Computed values

PBEsol on HSE06 geometries gives Cu_{Ti} in rutile TiO2 (charge 0, spin 3/2, about C1 symmetry, nucleus: Ti with 6 O at 1.88 to 2.10 Å, 3.49 Å from the atom with the most spin) (remark: not checked against measurements; a lower, rearranged state exists) a CQ(⁴⁷Ti) of -15.0 MHz.